DFT results

hydroxylated α-Al2O3(0001) surface with 15.3 bridging OH groups per nm², band of the bend of OH bonded to two Al (mixed with the rock of CH3 bonded to Si; the 3rd highest in wavenumber of 3 such; 5 modes per cell) at the reacting site before the step O-SiMe3* + Al2Me6 → O-Al2Me5* + SiMe4 (earlier: SiMe3(NMe2) binds at O-H and loses NMe2 as HNMe2), cell area 1.4 nm² by rev-vdW-DF2 (remark: not checked against measurements) => IR band intensity per simulation cell (electric field along the surface normal) 29 km/mol